optB88-vdW//rev-vdW-DF2 run on the reaction AlHCl2* → AlHCl* + Cl* on Al/Ru-terminated RuAl(110) (remark: the same calculation in rev-vdW-DF2 missed its lab check) finished: activation energy (E_a) relative to the adsorbed reactant state = 0.17 eV, E_TS relative to the gas-phase reactant = -2.66 eV
r2SCAN + T-matrix run on cubic indium oxide, vanadium at the indium position, C2-symmetric In site, charge +2 (remark: not checked against measurements; the defect's scattering is probably a little low; a charged defect's resonance can depend on the cell's size) finished: first (lowest) phonon-scattering resonance frequency, from phase shifts, whether sharp or broad = 4.0 THz
DFT-r2SCAN run on rhombohedral ordered PbZr0.5Ti0.5O3 (space group R3m, no. 160), Ag_Zr finished: minimum Ag–O interatomic distance in charge state +4 = 1.97 Å, magnitude of the Ag displacement from its lattice site for defect charge +4 = 0.16 Å, minimum Ag–O interatomic distance in charge state +3 = 1.99 Å, magnitude of the Ag displacement from its lattice site for defect charge +3 = 0.30 Å, minimum Ag–O interatomic distance in charge state 0 = 1.99 Å, magnitude of the Ag displacement from its lattice site for defect charge 0 = 0.15 Å
r2SCAN+rVV10 run on β-Si3N4(10-10) with 4.5 NH2 and 4.5 NH per nm², after replacing 4.5 NH2 per nm² by Cl, 1.32 nm² cell finished: highest occupied state of the slab's upper half relative to the vacuum level = -6.18 eV, LUMO level of the upper half of the slab relative to vacuum = -1.48 eV
LAK on r2SCAN geometries run on amorphous gallium-zinc oxide (1:2 Ga:Zn), O atom (neighbours Ga at 1.89 Å (which has 3 O), Ga at 1.89 Å (5 O), Zn at 1.96 Å (4 O); 3.18 Å from the defect) at an O vacancy (charge 0; the missing O was bonded to 2 Ga and 1 Zn; nearest metals Zn at 1.5 Å, Ga at 1.9 Å, Ga at 2.4 Å, Ga at 2.9 Å and Zn at 3.2 Å) (remark: such values missed their lab check; a learned potential made the glass; includes a lasting rearrangement of the glass) finished: ¹⁷O QCC (C_Q) = 3.43 MHz, quadrupole asymmetry parameter η = 0.62
r2SCAN+rVV10 run on InP (110) surface, bare before adsorption, with 1.4 × 10¹⁴ I atoms/cm² adsorbed, 1.47 nm² cell (remark: from a provisional projection) finished: mean ICOHP in the starting surface of the indium–phosphorus back bonds that remain intact, surface In subsequently bonded to 1 added I = -4.89 eV, mean ICOHP of the intact In–P back bonds after modification, for surface In bonded to 1 added I = -4.21 eV
DFT-HSE06 run on Al2O3 on Si(001), Al atom (bonded to 3 O at 1.73 to 1.84 Å and 1 Al at 2.46 Å; 1.6 Å from the defect's centre; 7.2 Å into the amorphous Al2O3 from the other interface) at an O vacancy (charge 0; 6.7 Å into the amorphous Al2O3 from the interface) in a stack (remark: one small model of the interface; includes a wider rearrangement of the stack) finished: ground-state intrinsic atomic orbital (IAO) charge on the aluminum atom = 0.91 e
ωB97M-V/C-PCM//B3LYP-D4 run on the aqueous cleavage of the Ge-Ge bond of Ge(OH)2-Ge on an edge of a ten-atom cage cut from germanium and capped with H, as on a (100) face (a cluster model of germanium) by OH⁻, 3 further explicit waters, etchant at 1 mol/L, associative path (remark: this method missed its lab check) finished: relative free energy of the product complex (PC) at 25 °C, with the sum of the isolated reactants set to zero = 18.6 kJ mol⁻¹
RPBE//rev-vdW-DF2 run on reaction Sc(Me-amd)Cp2* → Sc(cyclo[CCHCHCHCH])(Me-amd)(Cp)* + H* on Al/Sc-terminated Al3Sc(111) precovered with 6.9 CH3 per nm², 2.03 nm² cell, Me-amd: N,N'-dimethylacetamidinate (remark: the reactant is unbound in this method, so this means little) finished: activation energy (E_a) relative to the adsorbed reactant state = 2.93 eV
RPBE run on O diffusion along the Σ3 (112)[1-10] symmetric tilt grain boundary in bcc Ta (remark: the same calculation in r2SCAN missed its lab check) finished: energy difference between substitutional O and the most stable state of O there = 1.99 eV, interstitial oxygen energy relative to the most stable oxygen state there = 0.00 eV
PBEsol on HSE06 geometries run on 3C-SiC (space group F-43m), P on Si's site next to a vacancy of C, 3C polytype, charge 0, spin 1/2, about Cs symmetry, nucleus: Si with 4 C at 1.87 to 1.89 Å, 3.03 Å from the atom with the most spin (remark: another electronic state than HSE06's) finished: Voronoi atomic spin population ρ = 0.014 electrons
DFT-r2SCAN run on non-crystalline In–Ga–Zn oxide with [In]:[Ga]:[Zn] = 2:1:2, O atom (bonded to 1 In, 1 Ga and 1 Zn; to 1 In, 1 Ga and 2 Zn without the defect; 2.80 Å from the defect) at interstitial H (charge +1; as a hydroxyl; nearest metals Ga at 2.4 Å, Zn at 2.4 Å, Ga at 2.9 Å, Zn at 3.0 Å and In at 3.3 Å) (remark: not checked against measurements; a learned potential made the glass; without the cell's charged background, about 0.2 eV higher per unit of positive charge; with the core hole its sign may differ) finished: O 1s binding energy shift in the initial-state approximation, relative to the O mean in the pristine film = -0.13 eV, initial-state O 1s core-level shift (CLS) from the same atom's binding energy in the pristine structure = 0.08 eV
DFT-HSE06 run on monoclinic HfO2 (space group P21/c), In on Hf's site next to interstitial Li, charge +1, spin 1/2, about C1 symmetry, nucleus: O with 2 Hf at 2.07 to 2.11 Å, 1 In at 2.28 Å and 1 O at 2.33 Å, 2.33 Å from the atom with the most spin finished: principal component of A(¹⁷O) with the smallest absolute value = 18.2 MHz, oxygen-17 hyperfine interaction tensor eigenvalue with the middle absolute value = 19.6 MHz, principal component of A(¹⁷O) with the largest absolute value = -192 MHz, A_iso^core(¹⁷O) = 60.3 MHz
DFT-r2SCAN run on amorphous indium-zinc oxide (2:1 In:Zn), O atom (bonded to 2 In and 2 Zn at 1.96 to 2.23 Å), defect-free, quenched sample 4 (remark: such values missed their lab check; a learned potential made the glass) finished: ¹⁷O QCC (C_Q) = 1.93 MHz, quadrupole asymmetry parameter η = 0.62
HSE06+D3(BJ)//r2SCAN+rVV10 run on a single Sb adatom on bare AlN(10-10) (remark: not checked against measurements) finished: adsorption energy referenced to the isolated gas-phase atom (negative if bound) = -2.534 eV
rev-vdW-DF2 run on N2 adsorbed on Ir(211) precovered with 9.1 NH per nm², 1.09 nm² cell (remark: this method missed its lab check on clean surfaces; the layer rearranges into a higher form than its reference, and a lower one may exist) finished: surface binding energy of the adsorbate, E_b (negative if bound) = -0.32 eV, change in adsorption energy relative to the clean surface (positive = weaker binding) = 0.67 eV